We ran r2SCAN on Th at a Σ = 5 (001) twist boundary in fcc Ir (solute coverage of one atom per 0.74 nm²) (remark: only its sign was checked against measurements) and found that its Rice-Wang change in work of separation per solute atom, solute at its most stable site on either fracture surface (negative if embrittling) is -3.07 eV and its ΔW$_{sep}$ per unit area with the solute on its preferred fracture surface, at the most stable site is -0.67 J/m2. We ran transition-state theory on HSE06-D3(BJ)//r2SCAN+rVV10 on the reaction Ru(tmm)(CO)3 → Ru(tmm)(CO)2* + CO (Ru(tmm)(CO)3 = tricarbonyl(trimethylenemethane)ruthenium) at a full inhibitor layer of acetic acid (bound by AcOH + OH* → C2H3O2* + H2O; 3.9 per nm²), less one molecule per cell, on amorphous Ta2O5 with 4.7 OH per nm² (1.27 nm² cell, gas at 10 Pa) (remark: not checked against measurements; from a constrained structure, not a true saddle; one patch of a glass that a learned potential made; other bonds change too; the slab has a lower form; with estimated vibrations) and found that its log10 of the net turnover frequency in s⁻¹ at 150 °C, neglecting competing reactions is -11.2, its log10 of the net turnover frequency in s⁻¹ at 250 °C, neglecting competing reactions is -8.9 and its log10 of the net turnover frequency in s⁻¹ at 350 °C, neglecting competing reactions is -7.6. We ran PBEsol on anatase TiO2 with 1 Mg for Ti and 1 O vacancy in 12 formula units (lowest arrangement found, stress-free, space group P1, the ideal anatase cell's axes a ≤ b) (remark: the same calculation in PBEsol on the r2SCAN+rVV10 structure missed its lab check) and found that its high-frequency dielectric constant along a is 6.17, its b-axis optical permittivity is 5.73 and its clamped-ion dielectric constant in the c direction is 5.67. When Zr on In's site in InAl7N8 [Cm] (an ordered alloy) is calculated with r2SCAN with HSE06 band edges (remark: a further charge may be stable; this method missed its lab check), the highest stable charge state is 1 e and the lowest value of q among the stable charge states is 0.00 e. When a near-interface N-Ga3 dangling bond for HfO$_{2}$ on GaN(0001) (interface 2 (HfO$_{2}$ on N-polar GaN(000$\bar{1}$)), 1.3 Å into the GaN) is calculated with HSE06 (remark: one site in one model; a metastable level; the defect moves or rebonds away from this site; this method failed its lab check on Si and SiC; includes rebonding), the mass-weighted distortion ΔQ (+1/0) is 8.6 amu^½ Å. We ran ωB97M-V//PBE0-D3(BJ) on gaseous NiCl2(thf) (thf: tetrahydrofuran) and found that its triplet → BS singlet spin-state energy ΔE is 58.9 kJ mol⁻¹. When the gas-phase dissociation GeMe(OH)2⁻ → GeMe(OH) + OH⁻ is calculated with ωB97M-V//ωB97X-D3(BJ) (remark: not checked against measurements), the 0 K dissociation energy is 2.85 eV. When SrTiO$_{3}$ [Pm$\bar{3}$m] (cubic perovskite structure, in tension along [110], other stresses relaxed) is calculated with r2SCAN (remark: not checked against measurements; in r2SCAN the structure is unstable, or nearly so, even before it's strained; run without spin, though a magnetic state lies lower at the highest stress; earlier instabilities weren't tested), the engineering strain corresponding to the ideal tensile strength is 40 %. When gaseous NH2OH (name: hydroxylamine) is calculated with ωB97X-D3(BJ), the distance between N and O is 1.429 Å, the r(O–H) is 0.962 Å and the r(N–H) is 1.017 Å. When the exit-channel complex of the gas-phase MoI$_{4}$ + AlH(CH$_{3}$)$_{2}$ → MoHI$_{3}$ + Al(CH$_{3}$)$_{2}$I ligand exchange (S = 1) is calculated with ωB97X-D3(BJ), the ΔS with respect to the free reactants at 298 K and 1 bar is -162.3 J/(mol K), the I–Al bond length (additional bond between the reactants) is 2.68 Å, the order of the additional iodine-aluminum bond between the two reacting species from Mayer analysis is 0.51, the net Hirshfeld charge on the first reactant moiety is 0.07 e and the total spin population on the atoms of the first reactant is 1.98. When scission of surface-bound CHC(C)C into surface-bound CCC and CH on Ru(10$\bar{1}$5) is calculated with RPBE//rev-vdW-DF2 (remark: not checked against measurements), the reaction energy for separately adsorbed reactants and products is -0.79 eV. When CH$_{3}$NH* → CH$_{2}$NH* + H* on the Al-terminated Al$_{3}$Ta(110) surface is calculated with harmonic transition-state theory on RPBE//rev-vdW-DF2, the 200 °C forward rate constant, log10(k/s⁻¹) is -8.5, the 300 °C forward rate constant, log10(k/s⁻¹) is -4.9, the 400 °C forward rate constant, log10(k/s⁻¹) is -2.3 and the log10 of the reverse reaction rate per site in s⁻¹ at unit coverages and 300 °C is 7.4.